## Cd3BeTe4 in P-43m, beryllium self-interstitial (Be(i)), in the growth regime where the defect forms most readily
r2SCAN+rVV10 with HSE06 band edges results
formation energy in the +2 charge state with the Fermi level at the valence band maximum: -0.05 eV
formation energy in the +1 charge state with the Fermi level at the valence band maximum: 1.62 eV
formation energy in the -1 charge state with the Fermi level at the valence band maximum: 4.83 eV
formation energy in the -2 charge state with the Fermi level at the valence band maximum: 7.07 eV
formation energy in the -3 charge state with the Fermi level at the valence band maximum: 9.51 eV

## Ag3Sn2Ge3P6 in I-43m, N on P's site, in the growth that favours it most
r2SCAN with HSE06 band edges results
formation energy with the Fermi level at midgap: 2.01 eV

## K2Ge(IO3)6 in R-3, aluminum at the germanium position (Al(Ge))
r2SCAN with HSE06 band edges results
number of unpaired electrons in the +2 charge state: 1
number of unpaired electrons in the +1 charge state: 0.00
number of unpaired electrons in the 0 charge state: 1
number of unpaired electrons in the -1 charge state: 0.00

## Cu2CdGeTe2Se2 in C2, (001) facet, top layer half a layer of Cd, then Te, from the bulk band edges
HSE06 results
E_vac − E_VBM: 5.21 eV